Calculated properties

Crystal; Symmetry; Functional; Optical reflectivity R at 450 nm [%]; Optical reflectivity R at 550 nm [%]; Optical reflectivity R at 633 nm [%]; Optical reflectivity R at 650 nm [%]
FeRhCu; P4/nmm; r2SCAN; 59; 62; 67; 67
La₃IrIn; P2₁/m; r2SCAN; 47; 52; 56; 56
TaWIr₂; Pmma; r2SCAN; 56; 51; 50; 50
LaRh5As2; Immm; r2SCAN; 54; 57; 57; 58
Ta₅B₂As; I4/mcm; r2SCAN; 48; 51; 53; 53
Pt₂Cu₃Ga₈; Cmmm; r2SCAN; 62; 64; 64; 64
La2Pt4Zn3Ge; P-4m2; r2SCAN; 47; 51; 54; 55
Y₂ScRhAl₃Si₂; Amm2; r2SCAN; 51; 47; 50; 49